Calculated properties

rev-vdW-DF2 gives CH3 adsorbed on aluminum-terminated RuAl(100) after deposition of 14.9 at./nm² of aluminum (supercell area of 1.07 nm²) (remark: the layer is metastable) a shortest C–Al bond length between adsorbate and surface of 1.98 Å and a C–H bond length in the adsorbate of 1.10 Å.
HISS predicts that P on N's site next to interstitial H in wurtzite GaN [P63mc] (net spin 1 μB at charge 0 and 0 μB at charge -1, in a metastable form at charge -1) (remark: one charge is never the lowest (negative U); this method missed its lab check) has an acceptor ionization energy (0/−1) of 2.75 eV and an acceptor level (0/−1) below Ec of 1.31 eV.
r²SCAN+rVV10 with HSE06 band edges gives a Cr interstitial in orthorhombic antimony triselenide (each chemical potential set to the energy per atom of the pure element) (remark: a lower state may be missing; not checked against measurements) a defect formation energy E^f for a mid-gap Fermi level of -0.24 eV and a preferred defect charge q with the electron chemical potential at mid-gap of 3 e.
LC-ωPBE-D3(BJ)/SMD//B3LYP-D4 gives aqueous-phase scission of the silicon–oxygen bond in Si(OH)3-OSi(OH)3 (a molecular model for SiO2) by HF (3 additional explicit H₂O, etchant at 1 mol L⁻¹, associative reaction path) (remark: this method missed its lab check) a Gibbs free energy of the reactant complex relative to the separated reactants at 25 °C of 12.5 kJ/mol.
RPBE on r²SCAN geometries predicts that a Fe interstitial in MoSi2 (molybdenum disilicide) [I4/mmm] (remark: not checked against measurements; may not be converged with the cell's size) has a heat of solution of Fe from bulk iron of 3.29 eV.
transition-state theory with Eckart tunneling on ωB97M-V//ωB97X-D3(BJ) predicts that the ligand redistribution SiH2Br2(g) + BH3(g) → SiH3Br(g) + BH2Br(g) (remark: not checked against measurements) has a log10(k∞/cm³ molecule⁻¹ s⁻¹) at 100 °C of -19.9, a log10(k∞/cm³ molecule⁻¹ s⁻¹) at 200 °C of -18.5, a log10(k∞/cm³ molecule⁻¹ s⁻¹) at 300 °C of -17.6 and a log10(k∞/cm³ molecule⁻¹ s⁻¹) at 400 °C of -16.9.
HSE06 ΔSCF on r²SCAN+rVV10 geometries predicts that a C atom (bonded to 3 H and C; one of 3 alike) of intact adsorbed GaEt3 on clean (001)-oriented monoclinic HfO2 surface (areal coverage of 0.95 per square nanometer) (remark: not checked against measurements; the surface is metastable, as it has a lower form) has a C 1s chemical shift ΔEb against C with 3 H and one C as neighbours in triethylgallium vapour of -0.52 eV.
r²SCAN+rVV10 gives one NH3 molecule in TiSi2O6 (amorphous) (at rest in the deepest energy well of a single cell, centered 2.16 Å from the closest atom of the undisturbed matrix, with a closest contact of 2.27 Å between N and Ti) (remark: a learned potential made the glass; bonds of the glass change) a 7th highest harmonic eigenfrequency of the guest with the glass immobilised of 600 cm⁻¹, a 8th highest harmonic eigenfrequency of the guest with the glass immobilised of 520 cm⁻¹, a 9th highest harmonic eigenfrequency of the guest with the glass immobilised of 330 cm⁻¹, a 10th highest harmonic eigenfrequency of the guest with the glass immobilised of 220 cm⁻¹, a 11th highest harmonic eigenfrequency of the guest with the glass immobilised of 170 cm⁻¹ and a 12th highest harmonic eigenfrequency of the guest with the glass immobilised of 130 cm⁻¹.
HSE06 gives a Ge-for-Y substitution adjacent to a Si-for-Y substitution in cubic yttria (charge +1, spin 1/2, on the Y site with 6 O at a mean 2.28 Å and the Y site with 6 O at a mean 2.28 Å, about C1 symmetry, nucleus: O with 3 Y at 2.17 to 2.24 Å, 2.59 Å from the atom with the most spin, the higher in isotropic coupling's size of 2 such) (remark: this charge is never the stable one) a ¹⁷O isotropic hyperfine coupling constant of -44.7 MHz, an anisotropic ¹⁷O hyperfine coupling constant b (A∥ = a + 2b) of -11.0 MHz, a ¹⁷O nuclear quadrupole coupling e²Qq/h of -2.05 MHz, an EFG asymmetry parameter η of 0.10, a net spin within the atom's Voronoi cell of 0.082 electrons and a PAW-sphere s spin population of the atom of 0.005 electrons.
PBEsol (partly with r²SCAN force constants) + T-matrix and Boltzmann transport gives a Fe-for-Ga substitution in alpha-gallium(III) oxide (charge state +2, 3 unpaired electrons, free-carrier scattering neglected, defect concentration 1 × 10²⁰ cm⁻³, directionally averaged) (remark: the same calculation in r2SCAN missed its lab check on dopants that give free carriers; the defect's scattering is probably a little low; leaves out scattering by the defect's spin or reorientation) a lattice thermal conductivity suppression (1 − κL/κL,0) at 300 K of 9.5 % and an extra thermal resistivity at T = 300 K of 6.9 m K/kW.
HSE06 (partly with r²SCAN force constants) + T-matrix gives a W interstitial in AlN (aluminum nitride) (uncharged) (remark: not checked against measurements; from a small supercell, whose images affect the defect strongly) a lowest phonon scattering resonance frequency (sharp or broad) from phase-shift analysis of 4.6 THz.
HSE06 predicts that one F atom replacing one O atom in amorphous In-Ga oxide (In:Ga atomic ratio 1:5) (at the oxygen site whose three bonds to gallium measured 1.85, 1.85 and 1.89 Å before defect formation) (remark: a learned potential made the glass; not checked against measurements; one site in one model; one of its charges may have a lower form; the ion has left its site, so it's more like an interstitial near a neutral vacancy; includes a lasting rearrangement of the glass) has a transition level (+1/−1) below Ec of -0.37 eV.
DD-PBE0 on HSE06 geometries gives a substitutional As impurity adjacent to a vacancy in Ge (germanium) (at the measured lattice, charge -2, spin 1/2, about Cs symmetry, nucleus: Ge with 4 Ge at 2.46 to 2.53 Å, 2.53 Å from the atom with the most spin, mean of 2 alike) (remark: probably depends on the cell's size; sensitive to the k-mesh; the isotropic part lacks core polarization) an a_iso(⁷³Ge) of -21.6 MHz and an anisotropic ⁷³Ge hyperfine coupling constant b (A∥ = a + 2b) of -2.95 MHz.
r2SCAN predicts that vanadium on a hafnium site at an I2-type (0001) stacking fault in Hf (hafnium) [P63/mmc] has a m_V at the fault-plane nearest site of 2.29 Bohr magnetons and a μ(V) far from the fault of 2.26 Bohr magnetons.
r2SCAN gives diffusion of the pair of substitutional P and a vacancy on Ti sites along the (113) twin boundary in C54 TiSi2 (conventional cell with a the shortest and c the longest edge) (remark: not checked against measurements; a path might leave an antisite behind; may depend on the cell's width; the defect's lowest form includes an antisite, and might come apart; a lower path may exist) an excess migration barrier over bulk for the easiest direction of 1.24 eV and a migration barrier in the easiest direction minus the bulk's, plus the segregation energy of -3.33 eV.
HSE06 gives a Ga-for-In substitution adjacent to a Zn-for-In substitution in bixbyite indium(III) oxide (charge 0, spin 1/2, on the In site with 6 O at a mean 2.18 Å and the In site with 6 O at a mean 2.19 Å, about C1 symmetry, nucleus: O with 1 Ga at 1.97 Å and 2 In at 2.20 to 2.23 Å, 2.74 Å from the atom with the most spin) (remark: a lower, rearranged state exists) an oxygen-17 hyperfine interaction tensor eigenvalue closest to zero of 1.23 MHz, an intermediate-magnitude principal value of the ¹⁷O hyperfine tensor of 1.28 MHz, a principal component of A(¹⁷O) with the largest absolute value of -26.6 MHz and a core-polarization contribution to the ¹⁷O isotropic hyperfine coupling constant of 7.83 MHz.
RPBE//rev-vdW-DF2 predicts that AlH2(dmap) adsorbed on Al/Cu-terminated η2-CuAl(001) (axes b < c < a) (dmap: 1-dimethylamino-2-propoxide) (remark: the same calculation in rev-vdW-DF2 missed its lab check on binding energies) has a free energy of adsorption with harmonic vibrational contributions at 200 °C and 10 Pa of 0.08 eV, a free energy of adsorption with harmonic vibrational contributions at 300 °C and 10 Pa of 0.38 eV and a free energy of adsorption with harmonic vibrational contributions at 400 °C and 10 Pa of 0.68 eV.
HISS predicts that O2 as a molecular interstitial in an amorphous oxide with cation composition Ga:Zn = 1:2 (next to a void, where at charge 0 it settles as molecular O2 in the triplet state, one O lacking metal bonds and the other forming a 2.49 Å bond to Zn) (remark: a learned potential made the glass; not checked against measurements, and a related check on crystals missed; one site in one model) has an effective correlation energy U of 0.12 eV.
LAK ΔSCF on r²SCAN geometries predicts that a Zn atom (neighbours O at 1.95, 1.96, 1.97 and 2.05 Å; nearest metal Zn at 3.03 Å) in amorphous In-Zn mixed oxide with a molar In-to-Zn ratio of 1:1 (defect-free, melt-quenched sample 7) (remark: not checked against measurements; a learned potential made the glass) has a XPS chemical shift ΔEb of the Zn 2p level relative to its mean in the defect-free film of -0.02 eV.
DD-PBE0 on HSE06 geometries gives a Nb-for-Zr substitution adjacent to the O self-interstitial in monoclinic zirconium dioxide [P21/c] (charge -2, spin 1/2, about C1 symmetry, nucleus: Zr with 7 O at 2.05 to 2.38 Å, 3.42 Å from the atom with the most spin) a net spin within the atom's Voronoi cell of 0.004 electrons.
r2SCAN gives Sn solute at the (21-31) twin boundary in hexagonal close-packed Ru (one impurity atom per 0.93 nm²) (remark: only its sign was checked against measurements; the host has moments that may be an artifact) a Δ(2γ_int) per solute atom in the Rice-Wang model, solute at its most stable site on either fracture surface (negative = embrittling) of -1.95 eV and a segregation-induced change in ideal work of fracture per unit area, solute at its most stable site on either fracture surface of -0.33 J/m².
PBEsol ΔSCF on r²SCAN+rVV10 geometries gives a C atom (bonded to H and 2 C; one of 2 alike) of intact adsorbed pyridine on unpassivated Si(111) surface in the 2×2 adatom–rest-atom structure (areal coverage of 0.65 per square nanometer) (remark: not checked against measurements; the real surface's full reconstruction is left out) a core-level C 1s binding-energy shift (relative to C bonded to H and 2 C in gaseous pyridine, the lower in binding energy of 2 such) of -1.87 eV.
r²SCAN+rVV10 predicts that the band of the antisymmetric C-H stretch of CH3 bonded to C (the highest in wavenumber of 3 such; 2 modes per cell) at the reacting site after the step ZnEt2 → ZnEt* + Et* on bare Rh(111) surface (1.0 nm² surface cell) (remark: such values missed their lab check in r2SCAN+rVV10; the product may have lower forms) has an ω_harm (lowest mode of the band) of 3035 cm⁻¹ and a max. harmonic freq. in the band of 3054 cm⁻¹.
r2SCAN predicts that the V_O+H complex in a-InGeO with In:Ge = 5:1 (charge: +1, H–In bonds: 1.94 Å and 1.98 Å, nearest O to H: 2.58 Å) (remark: a learned potential made the glass; this method's wavenumbers just missed their lab check) has a frequency of the highest harmonic H mode of 1321 cm⁻¹ and a Bader atomic charge of H of -0.44 e.